Simulation summary

We ran PBE+D3(BJ) on YTaBr2Cl6 (P1) (+1% uniaxial strain along [001]) (remark: doubtful) and found that its mean electron mass is 2.23 electron masses.
When rutile TiO2 (P42/mnm) (+1.5% shear strain between [100] and [001]) is calculated with DFT (LDA) (remark: doubtful), the mean electron mass is 0.77 electron masses. As measured, unstrained TiO2 (anatase, I41/amd) has an electron mass of 1 m_e (approximate).
We ran AM05 on cubic NaI (Fm-3m) and found that its mean electron mass is 0.27 electron masses.
When MgCdZn2O4 (P3m1) (+2.25% uniaxial strain along [11-20]) is calculated with DFT-PBEsol, the mean electron mass is 0.14 electron masses.
When BeAl2P2S (P-6m2) is calculated with DFT-PBE, the mean electron mass is 0.36 electron masses.
When rhombohedral LiAg3H4F8 (R-3m) is calculated with DFT (LDA), the mean electron mass is 0.60 electron masses.
When Pb2ZrTiO6 (Amm2) (+2% uniaxial strain along [100]) is calculated with vdW-DF-C09, the mean electron mass is 0.31 electron masses.
We ran DFT-PBEsol on cubic PbCaTiSnO6 (F-43m) and found that its mean electron mass is 0.73 electron masses.
When 2H-SiC (P63mc) (shear strain of +1.5% between the [1-100] and [0001] directions) is calculated with BLYP, the mean electron mass is 0.39 electron masses. When unstrained SiC (α, P63mc) is measured, the electron mass is 0.6 m_e (averaged effective mass).
When monoclinic ordered Sn0.2Si0.8 (Cm) is calculated with GLLB-SC, the mean electron mass is 0.26 electron masses.
We ran r2SCAN+D3(BJ) on rhombohedral AsI3 (R-3) (-1.6% [1-100] uniaxial strain) (remark: doubtful) and found that its mean electron mass is 0.75 electron masses.
We ran rev-vdW-DF2 on alpha-Bi2SeO5 ((100) in-plane biaxial strain of -4.5%, no out-of-plane cell relaxation) and found that its mean electron mass is 0.74 electron masses.
When ZnSnO2 (P4mm) (at 1 GPa) is calculated with DFT (LDA), the mean electron mass is 0.44 electron masses.
We ran DFT (LDA) on trigonal CdZn5O6 (P3m1) (remark: doubtful: the gap is so narrow that the bands may be inverted) and found that its mean electron mass is 0.08 electron masses.
When cubic Ge2HfTiO6 (Fm-3m) is calculated with DFT (LDA), the mean electron mass is 0.27 electron masses.
When LiAlTi2O6 (Pmm2) (at 3 GPa) is calculated with DFT-r2SCAN (remark: doubtful), the mean electron mass is 2.33 electron masses.
We ran DFT-PBE on monoclinic Cd3SeTe2 (Cm) (-1% [001] uniaxial strain) and found that its mean electron mass is 0.06 electron masses.
We ran TPSS on monoclinic YNbO4 (P21) (-2% (001) biaxial strain) and found that its mean electron mass is 1.58 electron masses.
When orthorhombic ordered Hf0.25Ti0.75O2 (C222) (+2.4% [010] uniaxial strain, lateral dimensions fixed) is calculated with DFT (LDA), the mean electron mass is 0.67 electron masses.
When SnSi5C6 (Cm) is calculated with DFT-PBE, the mean electron mass is 0.30 electron masses.
We ran mBJ on Mg2SnGeN4 (Pc) (+1% biaxial strain in the (001) plane) and found that its mean electron mass is 0.30 electron masses.
We ran DFT-PBE on tetragonal Al2GaAs3 (I-4m2) (+3% (110) biaxial strain) and found that its mean electron mass is 0.06 electron masses.
We ran PBE+D3(BJ) on In4Se3S (P3m1) and found that its mean electron mass is 0.08 electron masses.
When Mg4NSbCl2 (I-4m2) is calculated with AM05, the mean electron mass is 0.17 electron masses.